Formula & System & Functional & Remark & Result \\
\hline
Si$_2$N$_2$O/Si(001) & Si dangling bond (backed by three Si, a centre of the Pb family) near the interface, 0.8 Å into the Si from interface 1, total charge 0, reaction: Si-H + H2O → Si-OH + H2 & DFT (r2SCAN) & one path at one site in one model; the bonds that change differ from those named; not checked against measurements & initial-state energy relative to the isolated neutral passivated site and gas-phase H$_2$O 0.00 eV; energy of the transition state with respect to a lone neutral passivated site and a free H$_2$O molecule 2.06 eV; energy of the final state with respect to the neutral passivated site alone and a free H$_2$O molecule -0.23 eV \\
a Si dangling bond (backed by two N and one O) near the interface of Si4O5N2 on Si(001) & 4.1 Å into the amorphous Si4O5N2 from interface 1, total charge 0, reaction: Si-Cl + H2O → Si-OH + HCl & HISS & one path at one site in one model; an end point may not be fully relaxed; the path dips below its start; not checked against measurements & initial-state energy relative to the isolated neutral passivated site and gas-phase H$_2$O -0.04 eV \\